DFT results

r2SCAN+rVV10 on r2SCAN geometries run on Ru_i in amorphous LaAlO3, charge +3, Fermi level at mid-gap, mean over cells' lowest sites (remark: not checked against measurements; a learned potential made the glass) finished: E_sol (ref. bulk Ru) = 3.03 eV, solution energy relative to a free Ru atom = -3.64 eV
r²SCAN run on Cu atom dissolved interstitially in amorphous SiOCN with 11% H content, charge -1, Fermi level at mid-gap, mean over cells' lowest sites (remark: not checked against measurements; the glass is a bond-switching model) finished: E_sol (ref. bulk Cu) = 2.16 eV, solution energy relative to a free Cu atom = -1.73 eV
PBEsol on r2SCAN geometries run on Fe_i in amorphous SiO2, charge 0, mean over cells' lowest sites (remark: not checked against measurements; a learned potential made the glass) finished: E_sol (ref. bulk Fe) = 3.93 eV, solution energy relative to a free Fe atom = -1.73 eV
PBEsol on rescaled r2SCAN geometries run on hafnium nitride (space group Fm-3m), O_i defect, most stable site, O next to 4 Hf and 4 N, O taken from O2 gas (remark: not checked against measurements) finished: E_sol (no ZPE) = -0.33 eV, energy of solution corrected for zero-point vibrations using r2SCAN frequencies = -0.25 eV